coesite (SiO2) (C2/c) by DFT (r2SCAN) → calculated E_g 6.53 eV; vs observed: SiO2 (phase not stated): band gap 9.0 eV (300 K)
CdZn2Te3 (Cc, no. 9) by an optimally tuned hybrid with spin-orbit coupling → calculated E_g 2.05 eV
MoSI (F-43m, no. 216) by hybrid DFT (HSE06) → calculated E_g 1.76 eV
ReCd8Zn7Si16P32 (C2, no. 5) by hybrid DFT (HSE06) → calculated E_g 0.85 eV
Nb2Cr2C3 (R-3m, no. 166) by DFT (r2SCAN) → calculated E_g 0.00 eV
Mg3Cd8SnTe12 (P1, no. 1) by HSEsol → calculated E_g 1.01 eV
Ti3SnO8 (P-421m, no. 113) by hybrid DFT (HSE06) → calculated E_g 3.57 eV
Bi4Ge3O12 (I-43d) by HSE06 with spin-orbit coupling → calculated E_g 4.54 eV; vs observed: band gap 4.1 eV (eulytite, 298 K, approximate)
beta-CaAlF5 by DFT (r2SCAN) → calculated E_g 8.22 eV
Mg3BN3 (P4/mmm, no. 123) by HSE06 with spin-orbit coupling → calculated E_g 1.26 eV
Mg2SnSiP4 (I-4, no. 82), start: r²SCAN by GW (G₀W₀@r²SCAN) → calculated E_g 2.55 eV
Ba8HfTi7O24 (I4mm, no. 107) by hybrid DFT (HSE06) → calculated E_g 3.34 eV